Calculated properties

hybrid DFT (HSE06) run on YAuSi (P-6m2), (11-20) surface, 10.7 Å film (remark: doubtful) finished: WF = 4.13 eV
PBEsol+SOC run on CoFeSi (Pnma), (010) facet, 3.7 Å film finished: magnetization M = 1.13 Bohr magnetons per atom
DFT-PBEsol run on ordered Ba₀.₅Sr₁.₅Cu (C2/m), (110) facet, 8.3 Å film finished: WF = 2.60 eV
DFT (r2SCAN) run on Y6CuBi2 (P31m) finished: unit-cell parameter a = 8.400 Å, c-axis length = 4.191 Å
vdW-DF2 run on NiTi₃ (Cmcm), (001) facet, 4.1 Å film (remark: doubtful: it includes the strain energy of another functional's geometry) finished: surface energy γ = 1.48 J/m2
HSE03 run on Au₂V₄CN (P-3m1), O-on-C substitution, 1 in 4 finished: D(E) averaged from about 0.4 eV below to about 0.4 eV above E_F = 0.513 states/eV per atom
DFT (LDA) run on Nb₂AlYO₈ (C2) (remark: doubtful: it includes the strain energy of another functional's geometry) finished: ΔE_f = -3.30 eV atom⁻¹
DFT (LDA) run on Mg₄Ca₃ (P6₃/m) (remark: doubtful: it includes the strain energy of another functional's geometry) finished: ΔE_f = -0.02 eV atom⁻¹
DFT (r2SCAN) run on SrAu6Si (R-3m), (10-10) surface, 7.7 Å film finished: D(E) averaged from about 0.2 eV below to about 0.2 eV above E_F = 0.280 states/eV per atom
hybrid DFT (HSE06) run on ordered In₁.₅Al₀.₅NAs (Cm), (010) facet, 9.1 Å film finished: ionisation energy = 4.96 eV
hybrid DFT (HSE06) run on Fe2Pt3Ni3 (I4122), neutral Fe vacancy, 32-atom cell, from the pure elements (remark: doubtful: it includes the strain energy of another functional's geometry) finished: E_form = 1.62 eV
hybrid DFT (HSE06) run on Al₄AgPt₃Sr₂ (P-4m2), La-on-Sr substitution, 1 in 8 finished: D(E) averaged from about 0.4 eV below to about 0.4 eV above E_F = 0.457 states/eV per atom